Computed values

[DFT (r2SCAN)] antipolar orthorhombic (Pbca) ZrO2 with Lu on 6.25% of the cation sites and compensating vacancies on 1.56% of the O sites, clamped to the polar phase's (111) plane at +2% biaxial strain, in its own lowest orientation, one quasi-random Zr30Lu2O63 cell (remark: not checked against measurements): ΔE relative to the polar Pca2_1 film = 1.0 meV per formula unit
[r2SCAN+rVV10] nonpolar orthorhombic Pbcn polymorph of Hf0.25Zr0.75O2 at an Ti cation fraction of 3.12%, zero stress, one Zr24Hf7TiO64 special quasirandom structure (SQS): average effective coordination number of O = 2.9, average bond distance of O to its bonded neighbors = 2.086 Å
[DD-r2SCAN] monoclinic HfO2, nitrogen on the oxygen site paired with a vacancy on the oxygen sublattice, at O sites with 4 Hf neighbors (average 2.20 Å) and 3 Hf neighbors (average 2.08 Å), spin moment 1 μB in the 0 charge state and 0 μB in the -1 charge state, with the -1 charge state in a metastable structure (remark: such values missed their lab check): classical (Franck-Condon) emission energy for radiative electron capture at charge 0 = 0.57 eV, vertical absorption energy for exciting an electron from the defect at charge -1 to the conduction band = 2.60 eV
[r2SCAN-D4//ωB97X-D3(BJ)] the gas-phase protolysis Ti(CH3)Cl3 + N2H4 → Ti(NH2NH)Cl3 + CH4 (remark: the same calculation in ωB97M-V missed its lab check on transition metals' reaction enthalpies): H(products) − H(reactants) at 298 K = -164.0 kJ mol⁻¹